We ran optB88-vdW//rev-vdW-DF2 on Ti(CH₃)Cl₃/C54-TiSi₂(111) (Si termination, Ti precoverage 17.6 nm⁻²) (surface cell area 1.36 nm²) (remark: the same calculation in rev-vdW-DF2 missed its lab check on clean surfaces; the program warned about an electronic state; it may split as it lands) and found that its adsorbate binding energy (negative = attractive) is -5.51 eV.
We ran ωB97M-V/C-PCM//B3LYP-D4 on the cleavage of the Si–H bond in SiH(SiH₃)F-H (Si cluster model) by aqueous OH⁻ (with 3 extra explicit water molecules and 1 M etchant, via an associative route) (remark: this method missed its lab check; another path, with a much lower barrier, may be taken instead; rough, as its top isn't a saddle) and found that its ΔG‡ at 25 °C (maximum rise in G from the reactants or any prior minimum) is 45.5 kJ mol⁻¹ and its log10 k (Eyring, per bond, k in s⁻¹, 25 °C, 1 M etchant) is 4.8.
When the reaction in which H₂O₂ in water oxidizes the indium–arsenic bond of the InAs model cluster In(OH)₂(H₂O)-AsH₂ (1 mol L⁻¹ etchant, stepwise oxidation mechanism, no extra explicit waters) is calculated with LC-ωPBE-D3(BJ)/SMD//B3LYP-D4 (remark: this method missed its lab check; the change with temperature is unreliable; B3LYP-D4 and ωB97M-V disagree, so the saddle may be misplaced; the metal has fewer neighbors than in many solids, so may react far more easily than its film; the metal may hold too few waters; ωB97M-V's barriers on metals are below measured ones), the log10 k (Eyring, per bond, k in s⁻¹, 80 °C, 1 M etchant) is -9.7.
When a pair made of an oxygen vacancy and a carbon dopant on an aluminum site in alpha-alumina (M_tot = 1 μ_B at q = 0, M_tot = 2 μ_B at q = -1) is calculated with HSE06 hybrid DFT (remark: it has rearranged away from the named sites; one charge is never the lowest (negative U); the same atoms are lower as another defect; such values missed their lab check), the Franck–Condon energy EFC in final charge state 0, from the ground-state geometry of initial charge state -1 is 2.02 eV and the Franck–Condon energy EFC in final charge state -1, from the ground-state geometry of initial charge state 0 is 3.75 eV.
We ran DFT (PBEsol) on the band of the rock of NH2 bonded to Hf (one mode per cell) at the reacting site after the step N-Hf(NH2)(NEtMe)2* + NH3 → N-Hf(NH2)2(NEtMe)* + HNEtMe (earlier: Hf(NEtMe)4 binds at N-H and loses NEtMe as HNEtMe, then NH3 replaces the grafted group's NEtMe with NH2, releasing HNEtMe) on β-Si₃N₄(0001) covered with NH₂ (6.0 nm⁻²) and NH (6.0 nm⁻²) (cell area 1.5 nm²) (remark: such values missed their lab check in r2SCAN+rVV10; the product may have lower forms; less sure, as it couples to atoms that were held) and found that its harmonic frequency ω is 494 cm⁻¹.
We ran ωB97X-D3(BJ) on the gas-phase reaction IrF₆ + CH₃SH → Ir(CH₃S)F₅ + HF (remark: spin-contaminated; a ground state's spin is unsure) and found that its ΔS_rxn at 298 K and 1 bar is 2.5 J/(mol K) and its zero-point vibrational energy contribution to the heat of reaction is -5.0 kJ mol⁻¹.
We ran r²SCAN+rVV10 on perovskite BaTiO₃ with 4 Ba replaced by Y and 4 Ti by Al in a supercell of 8 formula units (single SQS, zero stress, space group P1) (remark: not checked against measurements) and found that its ⟨Al–X⟩ bond length is 1.939 Å, its minimum first-shell bond length R_min of Al is 1.897 Å, its effective number of neighbours coordinating aluminum is 5.9, its largest deviation of Al from its ideal lattice site is 0.11 Å and its largest deviation of O from its ideal lattice site is 0.45 Å.
We ran TASK on r²SCAN geometries on Bi-doped InSb (F-43m, 9.0×10²⁰ cm⁻³, 6.25% of Sb sites substituted) (periodic impurity array (q = 0), undoped r2SCAN+rVV10 latt. params., w/o SOC) (remark: not checked against measurements) and found that its energy shift of the top of the valence band on doping, with the cores of the host atoms lined up is 0.034 eV, its unfolded spectral weight of the valence band maximum is 99 %, its projection of the VBM state onto Bi is 5.4 %, its ΔE_CBM (doped minus undoped, host cores aligned) is -0.058 eV, its Bloch spectral weight of the CB edge is 99 % and its Bi-projected weight of the conduction-band edge is 3.1 %.
When an O atom (in C9H17N2O3Ti; bonded to C and O) of the adsorbed product of the step O-Ti(C5H5)(NMe2)2* + O3 → O-Ti(NMe2)2(C5H5O3)* (earlier: TiCp(NMe2)3 binds at O-H and loses NMe2 as HNMe2) on α-cristobalite SiO₂(101) slab with single (Q3) silanols at a coverage of 4.9 nm⁻² (surface coverage 0.61 nm⁻²) is calculated with r²SCAN on r²SCAN+rVV10 geometries (remark: the product may have lower forms; less sure, as electrons probably drifted into a level that the hole pulls down), the final-state partial charge on O from Bader analysis, including the charge of the core hole is -0.31 e and the core-hole-induced increase in the adsorbate's Bader electron count (overestimates CT) is 0.09.
When gold at an interstitial site in cubic dysprosium oxide is calculated with DD-RSH-CAM (remark: a lower state may be missing; the carriers may be the host's own; a charge may not be stable; this method missed its lab check on levels), the ZPL energy for electron capture by the +2 charge state is 4.66 eV, the Franck-Condon shift dFC for capture of an electron by a center of charge +2 is 1.65 eV, the free-to-bound emission peak (radiative electron capture, initial q = +2) is 3.01 eV and the full width at half maximum of the emission band at 300 K for electron capture at charge +2 is 0.80 eV.
When the ZrF₃-NH₂ + OH⁻ reaction in water (Zr–N cleavage, cluster model of an oxidized Zr nitride surface) (3 additional explicit water molecules, 1 M etchant, hydrolysis) is calculated with ωB97M-V/SMD//B3LYP-D4 (remark: this method missed its lab check; includes the metal's uptake of water; the metal may hold too few waters), the Gibbs energy change ΔG for forming the prereaction complex from the separated reactants at 25 °C is -191.0 kJ mol⁻¹, the ΔGTS relative to the free reactants for Zr–N bond scission at 25 °C is -143.3 kJ mol⁻¹ and the relative free energy of the product complex (PC) at 25 °C, with the sum of the isolated reactants set to zero is -180.1 kJ mol⁻¹.
We ran LAK on r²SCAN geometries on cubic diamond (Fd-3m) with 1.56% substitution of C by Si (dopant density 2.8×10²¹ cm⁻³) (non-SOC calculation, ordered array of neutral impurities, host at its undoped r2SCAN lattice constants) (remark: not checked against measurements) and found that its energy shift of the top of the valence band on doping, with the cores of the host atoms lined up is 0.136 eV, its unfolded spectral weight of the valence band maximum is 94 %, its projection of the VBM state onto Si is 3.4 %, its ΔE_CBM (doped minus undoped, host cores aligned) is -0.046 eV, its Bloch spectral weight of the CB edge is 97 % and its Si-projected weight of the conduction-band edge is 4.1 %.